First-principles data

At the transition-state theory on rev-vdW-DF2//r²SCAN+rVV10 level, the reaction MoOF4 → MoF4* + O* at a full inhibitor layer of bis(dimethylamino)dimethylsilane (bound by SiMe2(NMe2)2 → SiC4H12N* + C2H6N*; 1.3 per nm²), less one molecule per cell, on bare W(110) slab (1.48 nm² surface unit cell, gas-phase pressure of 10 Pa) (remark: not checked against measurements; with estimated vibrations) shows a Arrhenius activation energy of the reaction from the adsorbed state (400 °C) of 0.11 eV, a log10 of the rate constant of the reaction from the adsorbed state in s⁻¹ (400 °C) of 12.4, a log10 of the reverse rate constant in s⁻¹ (400 °C) of 6.7 and a log10 of the reaction probability per collision (400 °C) of 0.0.

At the transition-state theory on r²SCAN+rVV10 level, the reaction [C2H5O]* + Hf(MeCp)2Me(OMe) → Me* + [C2H5O]Hf(MeCp)2(OMe) (Hf(MeCp)2Me(OMe) = methoxo(methyl)bis(methylcyclopentadienyl)hafnium) at a full inhibitor layer of ethanol (bound by EtOH → C2H5O* + ½ H2; 4.7 per nm²), less one molecule per cell, on bare Cu(111) slab (1.48 nm² surface unit cell, gas-phase pressure of 10 Pa) (remark: not checked against measurements; a higher saddle may lie on the way; an unconfirmed saddle; with estimated vibrations) shows a Arrhenius activation energy of the reaction from the adsorbed state (250 °C) of 1.01 eV, a log10 of the prefactor of the reaction from the adsorbed state in s⁻¹ (250 °C) of 11.6, a log10 of the rate constant of the reaction from the adsorbed state in s⁻¹ (250 °C) of 1.8, a log10 of the reverse rate constant in s⁻¹ (250 °C) of -2.3 and a log10 of the reaction probability per collision (250 °C) of -8.9.

According to transition-state theory on ωB97M-V//r²SCAN+rVV10, the reaction [CHO2]* + Ru(tmm)(CO)3 → [CHO2]Ru(tmm)(CO)2* + CO (Ru(tmm)(CO)3 = tricarbonyl(trimethylenemethane)ruthenium) at a full inhibitor layer of HCOOH (bound by HCOOH + NH2* → CHO2* + NH3; 4.3 per nm²), less one molecule per cell, on a-Si3N4 surface bearing 4.3 NH2 groups and 4.3 NH groups per nm² (1.16 nm² surface unit cell, gas-phase pressure of 10 Pa) (remark: not checked against measurements; its edge-sharing tetrahedra may be unusually reactive; one patch of a glass that a learned potential made; the slab has a lower form; with estimated vibrations) has a Arrhenius activation energy of the reaction from the adsorbed state (250 °C) of 1.56 eV, a log10 of the rate constant of the reaction from the adsorbed state in s⁻¹ (250 °C) of -1.6, a log10 of the reverse rate constant in s⁻¹ (250 °C) of 6.4, a Arrhenius activation energy of desorption of the gaseous product (250 °C) of 0.15 eV, a log10 of the rate constant of desorption of the gaseous product in s⁻¹ (250 °C) of 12.8 and a log10 of the reaction probability per collision (250 °C) of -13.7.

According to transition-state theory on ωB97M-V//r²SCAN+rVV10, the reaction O-H* + HfCl4 → O-HfCl3* + HCl at a full inhibitor layer of trimethoxy(phenyl)silane (bound by SiPh(OMe)3 + H* → SiC8H11O2* + CH4O; 2.1 per nm²) on amorphous SiO2 with 4.1 OH per nm² (1.45 nm² cell, gas at 10 Pa) (remark: not checked against measurements; one patch of a glass that a learned potential made; the slab has a lower form; with estimated vibrations) has a Arrhenius activation energy of the reaction from the adsorbed state (250 °C) of 0.85 eV, a log10 of the rate constant of the reaction from the adsorbed state in s⁻¹ (250 °C) of 4.9, a log10 of the reverse rate constant in s⁻¹ (250 °C) of 8.9, a Arrhenius activation energy of desorption of the gaseous product (250 °C) of 0.29 eV, a log10 of the rate constant of desorption of the gaseous product in s⁻¹ (250 °C) of 12.9 and a log10 of the reaction probability per collision (250 °C) of 0.0.

At the transition-state theory on r²SCAN+rVV10 level, the reaction OH* + FC6H4NH2 → C6H5FN* + H2O on a-Al2O3 with an OH site density of 7.2 sites/nm² (1.11 nm² surface unit cell, gas-phase pressure of 10 Pa) (remark: this method missed its lab check on sticking probabilities; one patch of a glass that a learned potential made; the slab has a lower form) shows a Arrhenius activation energy of the reaction from the adsorbed state (250 °C) of 1.43 eV, a log10 of the prefactor of the reaction from the adsorbed state in s⁻¹ (250 °C) of 12.4, a log10 of the rate constant of the reaction from the adsorbed state in s⁻¹ (250 °C) of -1.4, a log10 of the reverse rate constant in s⁻¹ (250 °C) of 8.7 and a log10 of the reaction probability per collision (250 °C) of -7.2.

At the transition-state theory on HSE06-D3(BJ)//r²SCAN+rVV10 level, the reaction O-H* + Hf(NMe2)4 → O-Hf(NMe2)3* + HNMe2 (Hf(NMe2)4 = tetrakis(dimethylamido)hafnium) at a full inhibitor layer of butylphosphonic acid (bound by BuPO3H2 + OH* → PC4H10O3* + H2O; 3.3 per nm²), less one molecule per cell, on amorphous HfO2 with 6.7 OH per nm² (1.19 nm² cell, gas at 10 Pa) (remark: not checked against measurements; one patch of a glass that a learned potential made; with estimated vibrations) shows a Arrhenius activation energy of the reaction from the adsorbed state (250 °C) of 0.19 eV, a log10 of the rate constant of the reaction from the adsorbed state in s⁻¹ (250 °C) of 6.8 and a log10 of the reaction probability per collision (250 °C) of -1.8.

According to transition-state theory on rev-vdW-DF2//r²SCAN+rVV10, the reaction N-H* + RuO4 → N-RuO3(OH)* on AlN(0001) surface terminated by NH2 on three quarters of the top Al and by NH3 on the remaining quarter (1.00 nm² surface unit cell, gas-phase pressure of 10 Pa) (remark: this method missed its lab check on sticking probabilities; the polar slab has an unscreened field) has a Arrhenius activation energy of the reaction from the adsorbed state (250 °C) of 1.98 eV, a log10 of the rate constant of the reaction from the adsorbed state in s⁻¹ (250 °C) of -7.2, a log10 of the reverse rate constant in s⁻¹ (250 °C) of 8.1 and a log10 of the forward rate per site in s⁻¹, ignoring the reverse reaction (250 °C) of -15.3.

At the transition-state theory on optB88-vdW//r²SCAN+rVV10 level, the reaction Mo(PhEt)2 → C16H19Mo* + H* (by C-H scission; Mo(PhEt)2 = bis(ethylbenzene)molybdenum) at a full inhibitor layer of ethanol (bound by EtOH → C2H5O* + ½ H2; 5.9 per nm²) on bare Mo(110) slab (1.54 nm² surface unit cell, gas-phase pressure of 10 Pa) (remark: not checked against measurements; an unconfirmed saddle; with estimated vibrations) shows a Arrhenius activation energy of the reaction from the adsorbed state (250 °C) of 1.02 eV, a log10 of the rate constant of the reaction from the adsorbed state in s⁻¹ (250 °C) of 2.7, a log10 of the reverse rate constant in s⁻¹ (250 °C) of 3.4 and a log10 of the reaction probability per collision (250 °C) of -10.6.

At the transition-state theory on rev-vdW-DF2//r²SCAN+rVV10 level, the reaction Ru(EtCp)2 → C14H17Ru* + H* (by C-H scission; Ru(EtCp)2 = bis(ethylcyclopentadienyl)ruthenium) at a full inhibitor layer of N,N-dimethylaniline (bound by PhNMe2 → C8H10N* + ½ H2; 1.9 per nm²) on bare Ru(0001) slab (1.57 nm² surface unit cell, gas-phase pressure of 10 Pa) (remark: not checked against measurements; with estimated vibrations) shows a Arrhenius activation energy of the reaction from the adsorbed state (250 °C) of 1.29 eV, a log10 of the rate constant of the reaction from the adsorbed state in s⁻¹ (250 °C) of 0.4, a log10 of the reverse rate constant in s⁻¹ (250 °C) of 11.0 and a log10 of the reaction probability per collision (250 °C) of -11.9.

At the transition-state theory on r²SCAN+rVV10 level, the reaction iPrOH → C3H7O* + H* (by C-H scission, on the surface's metal atoms; iPrOH = isopropanol) on pristine (100) surface of TiN (1.16 nm² surface unit cell, gas-phase pressure of 10 Pa) (remark: this method missed its lab check on sticking probabilities; its electronic state is in doubt; with estimated vibrations) shows a Arrhenius activation energy of the reaction from the adsorbed state (250 °C) of 1.65 eV, a log10 of the prefactor of the reaction from the adsorbed state in s⁻¹ (250 °C) of 12.8 and a log10 of the rate constant of the reaction from the adsorbed state in s⁻¹ (250 °C) of -3.1.

At the transition-state theory on HSE06-D3(BJ)//r²SCAN+rVV10 level, the reaction O-H* + Ru(EtCp)2 → O-Ru(EtCp)* + EtCpH (Ru(EtCp)2 = bis(ethylcyclopentadienyl)ruthenium) at a full inhibitor layer of acetic acid (bound by AcOH + OH* → C2H3O2* + H2O; 4.5 per nm²), less one molecule per cell, on hydroxylated monoclinic ZrO2(-111), with 4.5 bridging OH per nm² (1.33 nm² cell, gas at 10 Pa) (remark: not checked against measurements; with estimated vibrations) shows a Arrhenius activation energy of the reaction from the adsorbed state (250 °C) of 3.21 eV, a log10 of the rate constant of the reaction from the adsorbed state in s⁻¹ (250 °C) of -18.5, a log10 of the reverse rate constant in s⁻¹ (250 °C) of 5.7 and a log10 of the reaction probability per collision (250 °C) of -25.8.